DFT results

At the r2SCAN+rVV10 level, a short-circuited Pt(001)/PbTiO3(001)/Pt(001) capacitor with a tetragonal P4mm film (13 cation planes thick, ending in PbO, fcc Pt strained to fit the film, abrupt single-domain model, planes counted from the interface that the polarization points away from) (remark: not checked against measurements) shows an average cation Bader charge in cation layer 13 of 1.17 e.
According to r2SCAN+rVV10, a short-circuited SrRuO3/PbTiO3/SrRuO3 (001) capacitor with a tetragonal P4mm film and RuO2-terminated electrodes (17 cation-containing layers counted from one interface to the other in the polarization direction, PbO facing the electrodes, film at -3% equibiaxial strain, cubic SrRuO3 perovskite strained into registry with it, atomically abrupt, monodomain) (remark: not checked against measurements) has an average cation Bader charge in cation layer 13 of 1.43 e, an average cation Bader charge in cation layer 14 of 2.27 e, an average cation Bader charge in cation layer 15 of 1.43 e, an average cation Bader charge in cation layer 16 of 2.26 e and an average cation Bader charge in cation layer 17 of 1.41 e.